Calculated properties

At the MACE-MPA-0 (machine-learned potential) level, the neutral sodium self-interstitial (Naᵢ) in Na₂PtC₂ (P-3m1, no. 164) (30-atom supercell, elemental reference states) shows a formation enthalpy of 0.1 eV.
According to DFT-LDA, a neutral selenium-on-sulfur antisite defect (Se_{S}) (site 1 of 3) in Zr₂S₃Se (P3m1, no. 156) (24-atom supercell, elemental reference states) (remark: doubtful: it includes the strain energy of another functional's geometry) has a formation enthalpy of 0.6 eV.
At the DFT (r2SCAN) level, a neutral As vacancy (site 5 of 6) in Zr2As3P (Pm) (24-atom cell, from the pure elements) (remark: doubtful: it includes the strain energy of another functional's geometry) shows a formation enthalpy of 2.5 eV.
At the MACE-MPA-0 (machine-learned potential) level, a neutral carbon vacancy defect (v_{C}) in 211 MAX phase Zr₂AlC (32-atom supercell, elemental reference states) shows a formation enthalpy of 2.9 eV.
According to DFT (PBEsol), a neutral aluminum vacancy defect (v_{Al}) in Cu₂GaAlO₄ (C2/m, no. 12) (in-plane strain: +2.4% biaxial, plane: (10-10), cell size: 32 atoms, μi = μi(pure element)) has a formation enthalpy of 9.5 eV.
According to PBE+D3(BJ), a neutral Te vacancy (site 2 of 2) in WMoS3Te (P3m1) (36-atom cell, from the pure elements) has a formation enthalpy of 1.6 eV.
At the PET-OMat-S (machine-learned potential) level, a neutral iron vacancy defect (v_{Fe}) in sodium iron arsenide (P4/nmm, no. 129) (24-atom supercell, elemental reference states) shows a formation enthalpy of 0.3 eV.
According to PBE+D3(BJ), a neutral zirconium vacancy defect (v_{Zr}) in HfZrSe₄ (P-3m1, no. 164) (24-atom supercell, elemental reference states) has a formation enthalpy of 7.3 eV.